| formula | method | remark | harmonic free energy of adsorption at 10 Pa (200 °C) [eV] | harmonic free energy of adsorption at 10 Pa (300 °C) [eV] | harmonic free energy of adsorption at 10 Pa (400 °C) [eV] |
|---|---|---|---|---|---|
| CH3CHCHC(CH3)O/Ni2Al3(10-11) (Al-terminated) | r2SCAN+rVV10//rev-vdW-DF2 | the same calculation in rev-vdW-DF2 missed its lab check on binding energies | -1.95 | -1.65 | -1.35 |
| CH3F adsorbed on the Ir (100) facet | optB88-vdW//rev-vdW-DF2 | the same calculation in rev-vdW-DF2 missed its lab check on binding energies | 0.70 | 0.89 | 1.08 |
| cyclo-CH(SiH3)CHCHCHCH adsorbed on the Si/Ti-terminated Ti5Si3(0001) surface | RPBE//rev-vdW-DF2 | the same calculation in rev-vdW-DF2 missed its lab check on binding energies; the program warned about an electronic state; some starts fell apart, so it may be short-lived | -0.27 | 0.02 | 0.30 |
| ZrCpCl3 adsorbed on Al-terminated D023-ZrAl3(110) | optB88-vdW//rev-vdW-DF2 | the same calculation in rev-vdW-DF2 missed its lab check on binding energies | -0.20 | 0.09 | 0.38 |